Crystal & Space group & Case & Method & Remark & Result \\
\hline
Ca$_{4}$PSbO & I4mm, No. 107 & - & GGA-PBE & - & directionally averaged hole effective mass (harmonic mean) 0.339 m_0 \\
InGaAl2O6 & R3 & - & r²SCAN & doubtful & directionally averaged hole effective mass (harmonic mean) 1.762 m_0 \\
InGaAlP$_{3}$ & P3m1, No. 156 & at the lattice parameters of InGaAlAs$_{3}$ & GGA-PBEsol & - & directionally averaged hole effective mass (harmonic mean) 0.159 m_0; Voigt–Reuss–Hill shear modulus 38.27 GPa; E$_{Hill}$ 89.47 GPa; elastic stiffness c11 100.1 GPa; elastic stiffness c12 19.94 GPa \\
Ga3Se2S & - & sheet & GGA-PBEsol & doubtful & directionally averaged hole effective mass (harmonic mean) 3.075 m_0 \\